[r2SCAN+rVV10] C10H12CoN6O6 in C2/c, no. 15: magnetization = 0.11 T
[r2SCAN+U] Cr(OH)3 in R-3, no. 148: magnetization = 0.67 T
[r2SCAN+rVV10] Na4Ag3Br8 in C2/m, no. 12: magnetization = 0.009 T, spin polarization at the Fermi level = -38 %
[r2SCAN] Rb2NaNpF6 in P-1, no. 2: magnetization = 0.25 T
[r2SCAN] V2CrRh9 in P4/mmm: magnetization = 0.14 T, spin polarization at the Fermi level = 31 %
[r2SCAN+U] CuNi2IrO6 in P1, no. 1: magnetization = 0.23 T
[r2SCAN] Y12Fe6Sn in Im-3, no. 204: magnetization = 0.22 T, spin polarization at the Fermi level = -11 %
[r2SCAN+U] CuNiO2 in P63/mmc, no. 194: magnetization = 0.28 T, spin polarization at the Fermi level = 100 %
[r2SCAN+U+rVV10] CsFe2PuCl8 in C2, no. 5: magnetization = 0.096 T
[r2SCAN+rVV10] Cs3PbCe3Te8 in R-3m, no. 166: magnetization = 0.018 T, spin polarization at the Fermi level = 96 %
[r2SCAN+rVV10] GaNb4Te4Se4 in F-43m: magnetization = 0.035 T
[r2SCAN+U] NiV3O8 in P1: magnetization = 0.26 T
[r2SCAN] Li2AgPuCl6 in R3, no. 146: magnetization = 0.25 T
[r2SCAN+U+rVV10] MnVI6 in C2/m, no. 12: magnetization = 0.25 T, spin polarization at the Fermi level = 84 %
[r2SCAN] Eu3(BH4)3(BO3) in Cmc21, no. 36: magnetization = 1.03 T
[r2SCAN] Y2Mn2Co15 in R-3m, no. 166: magnetization = 1.50 T, spin polarization at the Fermi level = -46 %